Calculated properties

HSE06 on r2SCAN geometries run on non-crystalline In₂O₃, In atom (bonded to 4 O and 1 H; to 5 O without the defect; 2.36 Å from the defect) at an O vacancy holding two H (charge 0; as two H on metals; the missing O was bonded to 4 In; nearest metals In at 2.1 Å, In at 2.2 Å, In at 2.4 Å, In at 2.9 Å and In at 3.9 Å) (remark: such values missed their lab check, which had only other elements; a learned potential made the glass) finished: indium-115 quadrupolar coupling C_Q = -278 MHz
LAK on r2SCAN geometries run on In-Zn-O in the amorphous phase (In:Zn at. ratio 5:1), In atom (bonded to 5 O; to 6 O without the defect; 2.55 Å from the defect) at an O vacancy holding one H (charge +1; as H on metal; the missing O was bonded to 2 In and 1 Zn; nearest metals Zn at 1.9 Å, In at 2.2 Å, In at 2.6 Å, Zn at 2.7 Å and In at 3.3 Å) (remark: such values missed their lab check, which had only other elements; a learned potential made the glass; includes a lasting rearrangement of the glass) finished: indium-115 quadrupolar coupling C_Q = -234 MHz
HSE06 on r2SCAN geometries run on In-Ga-O in the amorphous phase (In:Ga at. ratio 2:1), In atom (bonded to 6 O; 2.54 Å from the defect) at interstitial H (charge +1; as a hydroxyl; nearest metals In at 2.5 Å, In at 2.6 Å, In at 2.8 Å, Ga at 2.9 Å and In at 3.0 Å) (remark: such values missed their lab check, which had only other elements; a learned potential made the glass; includes a lasting rearrangement of the glass; the sign means little, as η is near 1) finished: indium-115 quadrupolar coupling C_Q = -119 MHz